Computed values

Formula	Space group	Case	Theory	Result
strontium tin titanium oxide (SrSnTi₂O₆)	P4/mmm	pressure: 8 GPa	DFT (PBEsol)	lattice parameter a 3.851 Å; c 7.708 Å; ρ 5.784 g/cm3; mean distance to the closest neighbouring atom 2.083 Å; smallest first-neighbour distance of strontium 2.707 Å; longest Sr bond length in the first coordination shell 2.723 Å
ordered Sn₀.₂₅Ge₀.₂₅Si₀.₅O₂	P1	(001)-plane biaxial strain: +1.2%	DFT (PBEsol)	lattice parameter a 5.098 Å; unit cell dimension b 5.101 Å; c 7.286 Å; ρ 3.291 g/cm3; mean distance to the closest neighbouring atom 1.684 Å; smallest first-neighbour distance of oxygen 1.619 Å
Cr₂B₂C	Cmcm	-	DFT (PBE)	lattice parameter a 3.148 Å; unit cell dimension b 17.64 Å; c 2.799 Å
copper cadmium tin oxide (Cu₂CdSnO₄)	I4mm	-	DFT (r2SCAN)	lattice parameter a 5.543 Å; c 6.634 Å; ρ 6.879 g/cm3; mean distance to the closest neighbouring atom 2.048 Å
Sn2SiGeSe8	P-1	at 2 GPa	DFT (PBEsol)	lattice parameter a 6.315 Å; unit cell dimension b 6.353 Å; c 7.042 Å; ρ 5.727 g/cm3; mean distance to the closest neighbouring atom 2.514 Å; smallest first-neighbour distance of selenium 2.359 Å
ordered Hf₀.₅Zr₀.₅O₂	P4̄m2	under uniaxial strain of +3% in the [110] direction	DFT (PBEsol)	lattice parameter a 3.610 Å; c 5.137 Å; ρ 8.281 g/cm3; mean distance to the closest neighbouring atom 2.076 Å; smallest first-neighbour distance of zirconium 2.082 Å; longest Zr bond length in the first coordination shell 2.082 Å
HfTiBN	R3m	(0001)-plane biaxial strain: -1%	DFT (PBE)	lattice parameter a 3.159 Å; c 16.02 Å; ρ 9.039 g/cm3; mean distance to the closest neighbouring atom 2.229 Å; smallest first-neighbour distance of titanium 2.212 Å; longest Ti bond length in the first coordination shell 2.238 Å
L11 NiCu	-	-	DFT (PBEsol)	lattice parameter a 2.471 Å; c 12.19 Å; ρ 9.446 g/cm3; mean distance to the closest neighbouring atom 2.471 Å; smallest first-neighbour distance of copper 2.471 Å; longest Cu bond length in the first coordination shell 2.483 Å